{"compound": "Co2 Ge1", "space_group": "P4/nmm, No. 129", "measured": "Co2 Ge1 (hexagonal, P63/mmc): density 8.91 g/cm³ (theoretical)", "method": "DFT (r2SCAN)", "crystallographic density Dx [g cm⁻³]": 8.61}
{"compound": "NiPt2", "space_group": "Pnma", "method": "DFT (r2SCAN)", "crystallographic density Dx [g cm⁻³]": 17.7}
{"compound": "TeS2", "space_group": "Pbcn", "method": "r²SCAN+rVV10", "remark": "elastically unstable", "crystallographic density Dx [g cm⁻³]": 3.71}
{"compound": "Ag3 Br2 Cl1", "space_group": "P3m1, No. 156", "method": "r²SCAN+rVV10", "crystallographic density Dx [g cm⁻³]": 5.05}
{"compound": "Ba1 Fe1 La1 O6 Ti1", "space_group": "F-43m, No. 216", "method": "r²SCAN+U", "crystallographic density Dx [g cm⁻³]": 6.34}
{"compound": "Mg3 N3 V1", "space_group": "Cmcm, No. 63", "method": "DFT (r2SCAN)", "crystallographic density Dx [g cm⁻³]": 3.31}
{"compound": "Cu1 O9 Sr3 Ta2", "space_group": "C2/m, No. 12", "method": "DFT (r2SCAN)", "remark": "elastically unstable", "crystallographic density Dx [g cm⁻³]": 7.16}
{"compound": "Ge3 Pt4 Sb1 Sr2", "space_group": "P-4m2, No. 115", "method": "DFT (r2SCAN)", "crystallographic density Dx [g cm⁻³]": 10.4}
{"compound": "K2 Li4 O6 U1", "space_group": "P-3m1, No. 164", "method": "DFT (r2SCAN)", "crystallographic density Dx [g cm⁻³]": 4.14}
{"compound": "Ba2 N3 Nb1", "space_group": "Cmce, No. 64", "method": "DFT (r2SCAN)", "crystallographic density Dx [g cm⁻³]": 5.59}
{"compound": "Cu3 F8 Rh1", "space_group": "C222, No. 21", "method": "DFT (r2SCAN)", "crystallographic density Dx [g cm⁻³]": 4.72}
{"compound": "Fe1 Ga1 Ir2", "space_group": "Fm-3m, No. 225", "method": "DFT (r2SCAN)", "crystallographic density Dx [g cm⁻³]": 15.5}